| crystal | system | method | remark | ΔE_B(Si 2p) relative to the same atom in the defect-free system [eV] | contribution of initial-state effects to the silicon 2p XPS shift compared with the same atom without the defect [eV] | final-state contribution to the Si 2p core-level shift relative to the same atom without the defect [eV] |
|---|---|---|---|---|---|---|
| N-incorporated SiO2 on 4H-SiC(11-20) | Si atom (bonded to 1 H at 1.83 Å and 4 C at 1.89 to 1.94 Å; bonded to the added H; 3.8 Å into the 4H-SiC from the interface) at interstitial H (charge -1; 3.7 Å into the 4H-SiC from the interface) in a stack | PBEsol ΔSCF on HSE06 geometries | atoms' shifts narrowly missed their lab check; one small model of the interface; the frozen core made Si's shifts 12% too large in test molecules | -0.55 | -0.49 | -0.06 |